{"formula": "bare Ru(0001)", "case": "reaction Ru(tmm)(CO)3 → Ru(tmm)(CO)2* + CO* (Ru(tmm)(CO)3 = tricarbonyl(trimethylenemethane)ruthenium) at a full inhibitor layer of thiophene (bound by thiophene → C4H4S*; 2.5 per nm²), 1.57 nm² cell, gas at 10 Pa", "xc": "transition-state theory on optB88-vdW//r2SCAN+rVV10", "remark": "not checked against measurements; an unconfirmed saddle; with estimated vibrations", "kB T² d ln k/dT for the reaction from the adsorbed state at 250 °C [eV]": 0.69, "log10 of the first-order rate constant for reaction of the adsorbed species, in s⁻¹, at 250 °C": 5.8, "log10 of the reverse rate constant in s⁻¹ at 250 °C": -0.6, "log10 of the forward rate per site in s⁻¹ at 250 °C, ignoring the reverse reaction": 0.1}
{"formula": "pair of neutral Sn and Ir atoms in vacuum", "case": "lowest electronic state found", "xc": "scalar-relativistic r2SCAN", "energy of the next electron configuration found above the lowest at 0.4 Å separation [eV]": 0.42, "energy of the next electron configuration found above the lowest at 0.45 Å separation [eV]": 0.77, "energy of the next electron configuration found above the lowest at 0.5 Å separation [eV]": 0.83, "energy of the next electron configuration found above the lowest at 0.9 Å separation [eV]": 0.93, "energy of the next electron configuration found above the lowest at 1 Å separation [eV]": 0.31, "energy of the next electron configuration found above the lowest at 1.1 Å separation [eV]": 0.47}
{"formula": "MoHCp(CO)2 adsorbed on Mo(110)", "xc": "rev-vdW-DF2", "remark": "some starts fell apart, so it may be short-lived", "shortest bond from adsorbate Mo to surface Mo [Å]": 2.76, "shortest adsorbate-to-substrate C–Mo bond distance [Å]": 2.17, "shortest adsorbate-to-substrate O–Mo bond distance [Å]": 2.12, "shortest adsorbate-to-substrate H–Mo bond distance [Å]": 1.99, "r_max(Mo–C), adsorbate-internal bonds [Å]": 2.35, "largest C-C bond length inside the adsorbate [Å]": 1.43}
{"formula": "amorphous In-Ga-Zn-O (In:Ga:Zn = 2:1:1)", "case": "H atom (neighbours In at 1.91 Å (which has 5 O), In at 2.14 Å (5 O), In at 2.41 Å (5 O); nearest O at 2.61 and 2.79 Å) at an O vacancy holding two H (charge 0; as two H on metals; the missing O was bonded to 3 In and 1 Zn; nearest metals In at 2.0 Å, In at 2.2 Å, In at 2.3 Å, Zn at 3.1 Å and Ga at 3.6 Å)", "xc": "HSE06 on r2SCAN geometries", "remark": "such values missed their lab check, which had only other elements; a learned potential made the glass", "²H quadrupole coupling C_Q (eQV_zz/h) [MHz]": 0.027, "η (EFG)": 0.78}
{"formula": "3C-SiC (F-43m) with In on 3.12% of the C sites (1.5×10²¹ cm⁻³)", "case": "periodic array of neutral dopants, at the undoped r2SCAN lattice, no spin-orbit coupling", "xc": "HSE06 on r2SCAN geometries", "remark": "not checked against measurements", "energy shift of the lowest minority-spin split CBM level relative to the undoped host [eV]": -0.247, "spectral weight of the lowest component of the split conduction band minimum in the minority-spin channel [%]": 29, "energy shift on doping of the second-lowest component of the split conduction band minimum in the minority-spin channel [eV]": 0.179, "spectral weight of the second-lowest CBM-derived level (minority spin) [%]": 64}
{"formula": "reaction Ni(Cp)* + H* → Ni* + CpH* on Ni(111)", "xc": "harmonic transition-state theory on RPBE//rev-vdW-DF2", "remark": "a lower path, on which other bonds change too, may exist; only an estimate, as no saddle converged", "base-10 logarithm of the per-site forward rate constant in s⁻¹ at 200 °C and unit coverages": -8.6, "base-10 logarithm of the per-site forward rate constant in s⁻¹ at 300 °C and unit coverages": -5.0, "base-10 logarithm of the per-site forward rate constant in s⁻¹ at 400 °C and unit coverages": -2.4, "log10 of the reverse reaction rate per site in s⁻¹ at unit coverages and 300 °C": 7.6}
{"formula": "α-MoSi2", "sg": "I4/mmm", "case": "W on Mo's site", "xc": "GGA-PBEsol", "remark": "not checked against measurements", "formation energy relative to the unstrained crystal at -1.5% hydrostatic volume strain [meV]": 6, "formation energy relative to the unstrained crystal at +1.5% hydrostatic volume strain [meV]": -5, "strain-induced change in formation energy, (001) biaxial strain of -2% [meV]": 24, "strain-induced change in formation energy, (001) biaxial strain of +2% [meV]": -16, "ΔEf at -1% strain under uniaxial stress along [100] [meV]": 4, "ΔEf at +1% strain under uniaxial stress along [100] [meV]": -3}
{"formula": "GaN(0001) with NH3 on one quarter of the topmost Ga atoms and NH2 on all the others", "case": "band of the N-H stretch of hydrogen-bonded NH3 bonded to Ga (the 3rd highest in wavenumber of 3 such; 3 modes per cell), 1.0 nm² cell", "xc": "r2SCAN+rVV10", "remark": "the slab has an unscreened polarization field", "intensity-weighted harmonic frequency ΣI_iω_i/ΣI_i [cm⁻¹]": 3028, "vibrational wavenumber in the harmonic approximation with hydrogen exchanged for deuterium [cm⁻¹]": 2184}
{"formula": "clean silicon (001) surface with a 2×1 reconstruction", "case": "reaction 2 P (top layer) → P2(g) + a dimer vacancy (desorption of a group V dimer) at the two atoms of one dimer (bare P and bare P), 2.36 nm² cell", "xc": "r2SCAN+rVV10", "remark": "its electronic state is in doubt", "ΔZPE of reaction (to separated products) [eV]": -0.12}
{"formula": "Ga1 In1 O4 Zn1", "sg": "#160", "case": "Be on the Zn site (Be_Zn)", "xc": "r2SCAN meta-GGA", "QTAIM charge of the Be atom with the defect in the +3 charge state [e]": 1.76, "QTAIM charge of the Be atom with the defect in the 0 charge state [e]": 1.77}
{"formula": "the gas-phase reaction SiCl3N(C(CH3)(NCH3))(CH3) → SiCl3NC(CH3)(NCH3) + CH3", "xc": "ωB97M-V//PBE0-D3(BJ)", "remark": "not checked against measurements", "reaction enthalpy at 298 K [kJ/mol]": 361.8}
{"formula": "the reaction Co(tmeda)Cl2* + AlH(CH3)2* → Co(tmeda)Cl* + AlH(CH3)2Cl* on Al/Co-terminated CoAl(110)", "case": "tmeda: tetramethylethylenediamine", "xc": "optB88-vdW//rev-vdW-DF2", "remark": "the same calculation in rev-vdW-DF2 missed its lab check; only an estimate, as no saddle converged; further bonds break past the saddle", "barrier height from the separately adsorbed reactants [eV]": 0.21}
{"formula": "CH2CCH on Al-terminated θ-CuAl2(001)", "xc": "RPBE//rev-vdW-DF2", "remark": "the same calculation in rev-vdW-DF2 missed its lab check", "formation energy referenced to gas-phase CH4 and H2 [eV]": 3.74}
{"formula": "vacancy-compensated Ba-doped Hf0.5Zr0.5O2 (monoclinic, P21/c) with 3.12% Ba on cation sites and 1.56% vacancies on O sites", "case": "clamped to the polar phase's (111) plane at 0% biaxial strain, in its own lowest orientation, one quasi-random Zr16Hf15BaO63 cell", "xc": "DFT-LDA", "remark": "not checked against measurements", "mean electronic dielectric constant": 5.11}
{"formula": "10-cation-layer free-standing (110) slab of NaCl-type MgO (Fm-3m)", "case": "2×2 cell, with 2 HF taken up on each face per 50 Å² cell", "xc": "one-shot HSE06 on r2SCAN+rVV10 orbitals and geometries", "remark": "not checked against measurements; sensitive to the arrangement of H", "ionization energy shift with respect to the bare film (referenced to the bulk band edge, average of both faces) [eV]": 1.29}
{"formula": "adsorbed AlHF2 on Rh(111)", "xc": "optB88-vdW//rev-vdW-DF2", "remark": "the same calculation in rev-vdW-DF2 missed its lab check on binding energies; a bond is so stretched that an adsorbate may be little more than its pieces", "Gibbs adsorption energy within the harmonic approximation at 200 °C and 10 Pa [eV]": -1.09, "Gibbs adsorption energy within the harmonic approximation at 300 °C and 10 Pa [eV]": -0.85, "Gibbs adsorption energy within the harmonic approximation at 400 °C and 10 Pa [eV]": -0.62}
{"formula": "amorphous In-Ga-Zn-O (In:Ga:Zn = 3:2:1)", "case": "O atom (bonded to 3 Ga; 3.87 Å from the defect) at interstitial H (charge -1; as a hydroxyl; nearest metals Ga at 2.3 Å, Zn at 2.5 Å, Ga at 2.6 Å, In at 2.8 Å and In at 2.8 Å)", "xc": "r2SCAN meta-GGA", "remark": "such values missed their lab check; a learned potential made the glass; metals trap two of the electrons, and in HSE06 such forms are almost never as stable as charge +1; includes a lasting rearrangement of the glass", "C_Q(¹⁷O) [MHz]": 4.64, "η (EFG)": 0.46}
{"formula": "bare a-Al2O3", "case": "ligand transfer O* + BF3 → O-BF2* + F*, which hands F to a top Al atom (originally bonded to 3 O), 1.11 nm² cell", "xc": "r2SCAN+rVV10", "remark": "not checked against measurements; no saddle was found; one patch of a glass that a learned potential made; the barrier from the intact adsorbed state is unknown", "activation barrier relative to the initial state [eV]": 0.00}
{"formula": "Si-terminated fluorite CoSi2(111) with one adsorbed Cl atom per cell", "case": "cut with its top layer 0.77 Å above the next (Co) layer, 147 Å² surface cell", "xc": "r2SCAN meta-GGA", "remark": "not checked against measurements", "share of surface-reflected electrons that conserve k∥": 0.80, "R_inter (fraction of electrons reflected into another band)": 0.50}
{"formula": "pristine W(110)", "case": "inhibitor layer of methanesulfonic acid (bound by MeSO3H → CH3SO3* + ½ H2), 1.48 nm² cell, 0.7 molecules per nm²", "xc": "r2SCAN+rVV10", "mean d(O-W) of the bonds to the surface [Å]": 2.21, "mean net Bader charge of the largest adsorbed fragment per molecule [e]": -0.74, "difference in cell dipole moment, inhibited minus uninhibited surface (positive if its positive end points outward) [e Å]": 0.83}
{"formula": "wurtzite GaN with Zn on 16.7% of the cation sites and Si on 16.7% of the cation sites", "case": "stress-free, one quasi-random Ga32Zn8Si8N48 cell", "xc": "HSE06 hybrid DFT", "remark": "not checked against measurements", "basal-plane static dielectric constant at fixed strain": 9.68, "clamped static relative permittivity along the c axis": 10.64}
{"formula": "interstitial Ni inside the layer in free-standing monolayer InSe", "xc": "rev-vdW-DF2", "remark": "such values missed their lab check", "(+/0) charge transition level above the VBM [eV]": 0.29, "(+/0) charge transition level below the CBM [eV]": 1.17, "CTL (+1/0) w.r.t. vacuum [eV]": -5.86}
{"formula": "pair of neutral Ti and Lu atoms in vacuum", "case": "lowest electronic state found", "xc": "scalar-relativistic r2SCAN", "energy of the next electron configuration found above the lowest at 0.9 Å separation [eV]": 0.99, "energy of the next electron configuration found above the lowest at 1 Å separation [eV]": 0.20, "energy of the next electron configuration found above the lowest at 1.1 Å separation [eV]": 0.43, "energy of the next electron configuration found above the lowest at 1.2 Å separation [eV]": 0.41, "energy of the next electron configuration found above the lowest at 1.3 Å separation [eV]": 0.04, "energy of the next electron configuration found above the lowest at 1.4 Å separation [eV]": 0.30}
{"formula": "an isolated pair of neutral C and Au atoms", "case": "lowest electronic state found, relative to the separate atoms", "xc": "scalar-relativistic LDA", "remark": "not checked against measurements", "pair potential V(r) at r = 0.2 Å [eV]": 7465.4, "pair potential V(r) at r = 0.25 Å [eV]": 4603.3, "pair potential V(r) at r = 0.3 Å [eV]": 3013.1, "pair potential V(r) at r = 0.35 Å [eV]": 2032.4, "pair potential V(r) at r = 0.4 Å [eV]": 1412.4, "pair potential V(r) at r = 0.45 Å [eV]": 1011.6}